Simulation summary

We ran scalar-relativistic r2SCAN on a single gas-phase pair of neutral Mg and Hg atoms (lowest electronic state found) and found that its energy of the next electron configuration found above the lowest at 1.3 Å separation is 0.38 eV, its energy of the next electron configuration found above the lowest at 1.4 Å separation is 0.20 eV, its energy of the next electron configuration found above the lowest at 1.5 Å separation is 0.04 eV, its energy of the next electron configuration found above the lowest at 1.6 Å separation is 0.10 eV, its energy of the next electron configuration found above the lowest at 1.8 Å separation is 0.37 eV and its energy of the next electron configuration found above the lowest at 2 Å separation is 0.64 eV.

When an In atom (bonded to 5 O; 2.59 Å from the defect) at interstitial H (charge +1; as a hydroxyl; nearest metals In at 2.6 Å, In at 2.6 Å, In at 2.9 Å, Ga at 3.1 Å and In at 3.1 Å) in InGaZnO$_4$ (amorphous, low density, 5.24 g/cm³) is calculated with r2SCAN meta-GGA (remark: not checked against measurements; a learned potential made the glass; without the cell's charged background, about 0.2 eV higher per unit of positive charge; with the core hole its sign may differ), the In 1s binding energy shift in the initial-state approximation, relative to the In mean in the pristine film is 0.07 eV and the ΔE$_B$(In 1s, initial state) with respect to the same site in the defect-free cell is 0.14 eV.

We ran r2SCAN+rVV10 on a C atom (bonded to 3 H and C; one of 4 alike) of intact adsorbed Si(OEt)4 on clean α-Al$_2$O$_3$(0001) (coverage 0.73 per nm²) and found that its r(C-H) is 1.09 Å, its interatomic distance between bonded C atoms is 1.51 Å and its height z (z = 0 at the top heavy atom of the adsorbate-free surface) is 6.8 Å.

We ran rev-vdW-DF2//r2SCAN+rVV10 on the reaction In* + 3 F* → In vacancy + InF3(g) at a top In atom (originally bonded to 3 O and 3 F) on surface-fluorinated bixbyite In$_2$O$_3$(111) (F coverage: 3.4 atoms/nm²) (1.78 nm² cell) (remark: not checked against measurements) and found that its energy to desorb the etch product is 5.54 eV.

We ran HSE06 hybrid DFT on NiSc [Pm-3m] (remark: not checked against measurements; this method has a lower state, which isn't used) and found that its resistivity–mean free path product, constant-λ approximation is 7.19 ×10⁻¹⁶ Ω m².

When interstitial Au (Au$_\text{i}$) in beta-Si$_3$N$_4$ [P6$_3$/m] (net spin 0 μB at charge +1 and 1 μB at charge 0) is calculated with HSE06 hybrid DFT (remark: such energies were too low in their lab check), the vertical emission energy for radiative electron capture at charge state +1 is 1.47 eV, the E$_{opt}$ (vertical), electron photoionization to the conduction band from charge 0 is 3.40 eV, the vertical emission energy for radiative hole capture at charge state 0 is 2.37 eV and the vertical photoionization energy for hole emission from charge state +1 is 4.30 eV.

When Cp adsorbed on Mo(111) is calculated with rev-vdW-DF2, the minimum adsorbate–surface C–Mo distance is 2.37 Å and the r$_{max}$(C–C), adsorbate-internal bonds is 1.43 Å.

When an isolated [100] wire in vacuum, 0.58 nm in diameter, of TiSi$_2$ [Fddd] (with a the shortest axis and c the longest, 9 atoms per repeat, as Ti3Si6) is calculated with RPBE on rescaled r2SCAN geometries (remark: partly reconstructed from the ideal cut), the smeared DOS at E$_F$ (Fermi level inside the gap) is 0.0547 states/(eV atom).